## SiO2 over Si3N4, Si atom (bonded to 3 O at 1.60 to 1.62 Å and 1 N at 1.69 Å; 4.2 Å from the defect's centre; 0.4 Å into the amorphous SiO2 from the interface) at interstitial O (charge 0; 0.5 Å into the amorphous Si3N4 from the interface) in a stack
HSE06 ΔSCF results
remark: atoms' shifts narrowly missed their lab check; one small model of the interface; the frozen core made Si's shifts 12% too large in test molecules
core-level Si 2p binding-energy shift (relative to the same atom without the defect): -0.02 eV